GFN1-xTB (tight binding) run on In3PAs2 (space group Pmm2), +1% biaxial strain in the (001) plane finished: lowest zone-center optical phonon frequency (negative if imaginary) = 18.39 1/cm
revPBE+D3(BJ) run on Li2PNO2 (space group No. 36), under biaxial strain of +3% in the (010) plane, other dimensions fixed finished: conduction-band effective mass = 0.56 m₀